formula	system	functional	remark	result
H solute atom at a CSL interface of Cu(111) and Ru(0001)	interfacial solute density of one atom per 0.72 nm², 13:12 surface cells in coincidence at 16.1°, ruthenium layer strained by -2.7% and -2.7%	DFT (r2SCAN)	not checked against measurements; an idealized interface, with no sites tried inside the Ru; the conductor would break within itself first	E_seg^FS, interstitial solute from bulk Cu to the Cu fracture surface (negative = bound) -0.76 eV
O solute at the Σ9 (111)/(1̄1̄5)[11̄0] asymmetric tilt GB in fcc Cu	1.00 nm² per solute atom	DFT (r2SCAN)	not checked against measurements	free-surface segregation energy, ΔE_seg^FS, relative to interstitial solute in bulk Cu, for the lowest-energy site on either fracture surface (negative = segregation favored) -2.32 eV
C at the coincidence-site interface formed by Cu(111) and wurtzite-type AlN(0001) with Al termination	Γ = 1/0.72 atoms/nm², 13:9 interface supercell, twisted by 13.9°, AlN lattice strained -2.2% and -2.2%	DFT (r2SCAN)	not checked against measurements; an idealized interface, with no sites tried inside the AlN; the conductor would break within itself first; includes a transfer of charge that parted faces wouldn't have	E_seg^FS, interstitial solute from bulk Cu to the AlN fracture surface (negative = bound) -1.75 eV
C at the Cu/SiO₂ coincidence phase boundary, (111) plane of Cu against the O-terminated (0001) plane of α-quartz SiO₂	Γ = 1/0.66 atoms/nm², 4:1 interface supercell, twisted by 0°, SiO₂ lattice strained 2.8% and 2.8%	DFT (r2SCAN)	not checked against measurements; an idealized interface, with no sites tried inside the SiO2; a lower, rearranged form isn't counted; the fracture surfaces are metastable; the conductor would break within itself first; the bare oxygen-rich face may have a lower form	E_seg^FS, interstitial solute from bulk Cu to the Cu fracture surface (negative = bound) -1.18 eV
H at the Cu(111)/C-terminated 3C-SiC(1̄1̄1̄) coincidence interface	Γ = 1/0.72 atoms/nm², 13:9 interface supercell, twisted by 13.9°, SiC lattice strained -1.4% and -1.4%	DFT (r2SCAN)	not checked against measurements; an idealized interface, with no sites tried inside the SiC; includes a transfer of charge that parted faces wouldn't have	E_seg^FS, interstitial solute from bulk Cu to the SiC fracture surface (negative = bound) -2.51 eV
interfacial O in the Cu(111)/bcc-Ta(110) coincidence-lattice supercell	interfacial solute density of one atom per 0.78 nm², 14:10 surface cells in coincidence at 10.2°, tantalum layer strained by 3.1% and -2.7%	DFT (r2SCAN)	not checked against measurements; an idealized interface, with no sites tried inside the Ta; the conductor would break within itself first	E_seg^FS, interstitial solute from bulk Cu to the Cu fracture surface (negative = bound) -1.87 eV